Simulation summary

| Compound | System | Theory | Remark | Smallest-magnitude ¹⁹F HFC tensor principal component [MHz] | Middle-magnitude ¹⁹F HFC tensor principal component [MHz] | Principal fluorine-19 hyperfine coupling of greatest magnitude [MHz] | Core-electron contribution A_1c to the ¹⁹F Fermi contact term [MHz] |
|---|---|---|---|---|---|---|---|
| monoclinic ZrO₂ | pair made of a scandium-for-zirconium substitution and a fluorine-for-oxygen substitution, charge +1, spin 1/2, on the O site with 3 Zr at a mean 2.09 Å, about C1 symmetry, nucleus: F with 2 Zr at 2.18 to 2.29 Å and 1 Sc at 2.19 Å, part of the defect, 2.79 Å from the atom with the most spin | HSE06 | in a test radical the isotropic part was over 25% off the all-electron value | -0.69 | -1.25 | 43.4 | -8.62 |
| β-Ga₂O₃ | pair made of a lithium-for-gallium substitution and a fluorine-for-oxygen substitution, charge +1, spin 1, on the Ga site with 4 O at a mean 1.84 Å and the O site with 3 Ga at a mean 1.91 Å, about Cs symmetry, nucleus: F with 1 Li at 1.88 Å and 2 Ga at 2.04 Å, part of the defect, 3.02 Å from the atom with the most spin | HSE06 | in a test radical the isotropic part was over 25% off the all-electron value | -2.75 | -5.57 | 6.29 | -1.77 |